Formula & Symmetry & System & Method & Remark & Formation energy [eV] \\
\hline
Ir3RhSi4 & Pm & neutral Ir interstitial, 32-atom cell, from the pure elements & LDA & doubtful: it includes the strain energy of another functional's geometry & 2.46 \\
CuAl7 & P1 & neutral Cu(Al) defect (next to 12 Al), supercell of 32 atoms, under aluminum-rich conditions & PBEsol & - & -0.01 \\
TiNb3 & Fm-3m & neutral V(Nb) defect (next to 4 Nb and 4 Ti), supercell of 32 atoms, under titanium-rich conditions & rev-vdW-DF2 & doubtful: it includes the strain energy of another functional's geometry & 2.40 \\
ZrNbTe4 & C2/m & neutral Nb vacancy, 36-atom cell, from the pure elements & PET-OMAD-S (machine-learned potential) & doubtful: it includes the strain energy of another functional's geometry & 2.76 \\
Sc2Cu2Si3 & P2_1/m & neutral Cu(Sc) defect (12-fold site), supercell size: 28 atoms, reference: pure elements & r²SCAN+D3(BJ) & - & 3.22 \\
In3Ga5Se6S2 & P3m1 & neutral V(Ga) defect (site 5 of 5), supercell size: 48 atoms, reference: pure elements & HSE06+D3(BJ) & doubtful: it includes the strain energy of another functional's geometry & 3.42 \\
NaLa2TlTe4 & P2/m & neutral Cu(i) defect, supercell size: 32 atoms, reference: pure elements & PBEsol & - & 1.07 \\
ScHfZr6 & Amm2 & neutral Sc(i) defect, supercell size: 32 atoms, reference: pure elements & PBEsol & - & 2.82 \\
HfPtSi2 & Pmn2_1 & neutral V(Pt) defect, supercell size: 32 atoms, reference: pure elements & PBEsol & - & 2.18 \\
Ta2Fe3Co & R-3m & neutral O(i) defect, supercell size: 24 atoms, reference: pure elements & r2SCAN & - & -1.44 \\
TiSnS3Se & - & neutral V(S) defect (site 4 of 6) in a sheet, supercell size: 36 atoms, reference: pure elements & GAM & doubtful: it includes the strain energy of another functional's geometry & 0.49 \\
ScHf2ZrN4 & P2/m & neutral V(Zr) defect, supercell size: 32 atoms, reference: pure elements & PBEsol & - & 3.36 \\